r2SCAN+rVV10 gives Ba4SiP4 (P-43n) a bulk elastic modulus of 45 GPa.